DFT results

HSE06 ΔSCF on r²SCAN geometries run on amorphous gallium zinc oxide with an atomic Ga:Zn ratio of 2:1, O atom (of a hydroxyl; neighbours Ga at 1.89 Å (which has 5 O); H at 0.963 Å; 0.96 Å from the defect) at interstitial H (charge -1; as a hydroxyl; nearest metals Ga at 2.4 Å, Zn at 2.7 Å, Ga at 2.8 Å, Ga at 3.0 Å and Ga at 3.0 Å) (remark: a learned potential made the glass; metals trap two of the electrons; without the cell's charged background, about 0.2 eV higher per unit of positive charge) finished: O 1s binding energy relative to the average for oxygen in the defect-free film = 0.19 eV